Computed values

[r2SCAN] Ge [Fd-3m], ordered alloy with Pb on 1 of 16 Ge sites, neutral Ge15Pb cell of symmetry F-43m, in shear on (111) along [11-2], other stresses relaxed: distance between the Ge-Pb neighbours that the load stretches most (at 0% shear strain) = 2.617 Å, distance between the Ge-Pb neighbours that the load stretches most (at 1.4% shear strain) = 2.618 Å, distance between the Ge-Pb neighbours that the load stretches most (at 3.5% shear strain) = 2.619 Å, distance between the Ge-Pb neighbours that the load stretches most (at 7% shear strain) = 2.625 Å, distance between the Ge-Pb neighbours that the load stretches most (at 10.5% shear strain) = 2.634 Å, distance between the Ge-Pb neighbours that the load stretches most (at 14% shear strain) = 2.646 Å